Calculated properties

Iron replacing aluminum (Fe_Al) in YAG (yttrium aluminium garnet) (#230) (substitutional on Wyckoff letter d (multiplicity 24), surrounded by 4 oxygen atoms averaging 1.77 Å away) was studied in DD-RSH-CAM, where its distance from the Fe atom to its nearest neighbour, O (charge +3) equals 1.84 Å, its displacement of the Fe atom from the lattice site (charge +3) equals 0.23 Å, its distance from the Fe atom to its nearest neighbour, O (charge +1) equals 1.82 Å, its displacement of the Fe atom from the lattice site (charge +1) equals 0.18 Å, its distance from the Fe atom to its nearest neighbour, O (charge 0) equals 1.86 Å and its displacement of the Fe atom from the lattice site (charge 0) equals 0.00 Å.